Within r2SCAN, Lu2Rh3Ge (Cmcm) is found to have a mean atomic volume of 17.1 Å3/atom.